YMnPt6 (P4/mmm), Pd substituting for Pt (next to 8 Pt and 4 Y), 1 in 24 | BEEF-vdW | average DOS within approximately ±0.4 eV of the Fermi level: 0.748 states/eV per atom | spin polarization near E<sub>F</sub>: 9.40 % | M<sub>tot</sub> per cell: 17.31 Bohr magnetons | largest atomic spin magnetic moment: 3.886 Bohr magnetons
Nb3V2C2N3 (P3m1), neutral Nb vacancy (site 3 of 3), 40-atom cell, from the pure elements | r2SCAN+SOC (remark: doubtful: it includes the strain energy of another functional's geometry) | formation enthalpy: 3.8 eV
SrV<sub>2</sub>O<sub>6</sub> (strontium metavanadate) (C2/m, monoclinic) | evGW0@r2SCAN | computed E<sub>g</sub>: 4.6 eV
Li<sub>2</sub>PbS<sub>2</sub>Se (Cmc2<sub>1</sub>, orthorhombic) | LAK | electron band mass: 0.84 mₑ
Ta7PbW8 (C2/m), close pair | PET-OMat-S (machine-learned potential) | E(pair) − E(isolated defects): -0.103 eV
Ti4InSbN2 (P-6m2), neutral In vacancy, 32-atom cell | DFT (PBEsol) | average DOS within approximately ±0.4 eV of the Fermi level: 0.628 states/eV per atom
BaNiAuP (P4/nmm), (101) surface, 7.3 Å film | r2SCAN+SOC (remark: doubtful) | average DOS within approximately ±0.2 eV of the Fermi level: 0.683 states/eV per atom
Ti<sub>2</sub>Sn, thin film exposing the (10-10) face, roughly 8 Å in thickness, outermost Sn sites occupied by Si | WC | average DOS within approximately ±0.2 eV of the Fermi level: 1.300 states/eV per atom | spin polarization near E<sub>F</sub>: 0.27 % | largest atomic spin magnetic moment: 0.397 Bohr magnetons
LaY<sub>4</sub> (R-3m, rhombohedral), (0001) surface plane, t<sub>film</sub> = 14.4 Å | hybrid DFT (HSE06) (remark: doubtful: it includes the strain energy of another functional's geometry) | surface energy σ: 0.9 J/m²
Ta<sub>6</sub>WC<sub>7</sub> (P-1, triclinic) | DFT (r2SCAN) | average DOS within approximately ±0.4 eV of the Fermi level: 0.329 states/eV per atom
Ta<sub>5</sub>BGe<sub>3</sub> (P6<sub>3</sub>/mcm, hexagonal), neutral vacant Ta site (17-fold site), 36 atoms per supercell | hybrid DFT (HSE06) | average DOS within approximately ±0.4 eV of the Fermi level: 0.335 states/eV per atom
Ti<sub>4</sub>Ru<sub>2</sub>NiAl<sub>9</sub> (P4mm, tetragonal), neutral vacant Ti site (site 4 of 4), 32 atoms per supercell | DFT (r2SCAN) | average outward breathing displacement of the defect's nearest neighbours: -0.098 Å | largest host-atom relaxation distance: 0.579 Å
Ca<sub>2</sub>RhZn<sub>3</sub> (P6<sub>3</sub>/mmc, hexagonal), (10-10) surface plane, t<sub>film</sub> = 9.2 Å | DFT (PBEsol) | surface energy σ: 0.8 J/m²
GeSi<sub>3</sub>C<sub>3</sub>Sn (C2, monoclinic), neutral Si-on-Sn antisite, 32-atom supercell, referenced to the pure elements | hybrid DFT (HSE06) | formation enthalpy: -1.0 eV
SrN (C2/m) | hybrid DFT (HSE06) (remark: doubtful: it includes the strain energy of another functional's geometry) | formation enthalpy: -0.4 eV atom⁻¹
beta-Si3N4 (P63/m), Pb substituting for Si, 4.17% Pb | r2SCAN+D3(BJ) | computed maximum bandgap in the neighbourhood of the Fermi energy: 3.268 eV | computed highest occupied to lowest unoccupied eigenvalue gap: 3.268 eV; vs observed: undoped Si3N4 (amorphous): band gap 5.0 eV (approximate value)
InGaSSe (R3m, rhombohedral), neutral vacant In site (next to 1 Ga and 3 S), 32-atom supercell, referenced to the pure elements | HSE06+D3(BJ) (remark: doubtful: it includes the strain energy of another functional's geometry) | formation enthalpy: 4.1 eV
La<sub>3</sub>Pt<sub>2</sub>Si<sub>4</sub> (C2/m, monoclinic) | AM05 | average DOS within approximately ±0.4 eV of the Fermi level: 0.612 states/eV per atom
Sr2LaAg6 (P6/mmm) | SevenNet-0 (machine-learned potential) | elastic stiffness c44: 17.27 GPa | Poisson's ratio (Voigt–Reuss–Hill average): 0.334 | isotropic aggregate V<sub>P</sub>: 3.293 km s⁻¹ | polycrystalline shear wave velocity: 1.645 km s⁻¹ | Θ<sub>D</sub> (elastic): 184.4 K
Au<sub>9</sub>Ag<sub>2</sub>Sn (P4/mmm, tetragonal), neutral Ag-on-Au antisite (site 3 of 4), 24 atoms per supercell | DFT (PBEsol) | average DOS within approximately ±0.4 eV of the Fermi level: 0.338 states/eV per atom
Hf<sub>4</sub>InC<sub>2</sub>As (P-6m2, hexagonal), neutral C-on-As antisite, 32 atoms per supercell | r2SCAN+SOC | average DOS within approximately ±0.4 eV of the Fermi level: 0.382 states/eV per atom
SrAu<sub>3</sub>Zn<sub>2</sub> (P6/mmm, hexagonal), Li dopant on a Zn site, 25% Li doping | r2SCAN+SOC (remark: doubtful) | average DOS within approximately ±0.4 eV of the Fermi level: 0.349 states/eV per atom
sanmartinite (zinc tungstate) | RS-DDH | computed maximum bandgap in the neighbourhood of the Fermi energy: 4.775 eV | computed highest occupied to lowest unoccupied eigenvalue gap: 4.775 eV
Sc<sub>2</sub>Si<sub>3</sub> (Fdd2, orthorhombic), (100) surface plane, t<sub>film</sub> = 9.0 Å | hybrid DFT (HSE06) (remark: doubtful: it includes the strain energy of another functional's geometry) | surface energy σ: 1.2 J/m²